Calculated properties

## Zn2GaPN4 (space group #82)
HSE06 results
net spin moment: 0.0 Bohr magnetons per atom

## ScNbP (space group Pnma)
LDA results
net spin moment: 0.0 Bohr magnetons per atom

## LiPd6Zn2 (space group #136)
r²SCAN results
net spin moment: 0.0 Bohr magnetons per atom

## LaZn3Ge (space group #63)
r²SCAN results
net spin moment: 0.0 Bohr magnetons per atom

## MnIr7 (space group Fm-3m)
r²SCAN results
net spin moment: 0.0 Bohr magnetons per atom

## Nd5Ir2Bi (space group I4/mcm)
r²SCAN results
remark: 4f moments left out
net spin moment: 0.0 Bohr magnetons per atom

## NiSnF4 (space group #2)
r2SCAN+U results
net spin moment: 0.0 Bohr magnetons per atom

## LiMgAlSe3 (space group #9)
r²SCAN results
net spin moment: 0.0 Bohr magnetons per atom